{"formula": "Sn on Ga's site near the interface of amorphous HfO2 on amorphous InGa3Zn2O8", "case": "1.4 Å into the amorphous InGa3Zn2O8 from interface 1", "xc": "HISS", "remark": "one site in one model; shallow levels aren't counted; includes a wider rearrangement of the stack", "only stable charge state within the gap of amorphous InGa₃Zn₂O₈ [e]": 1}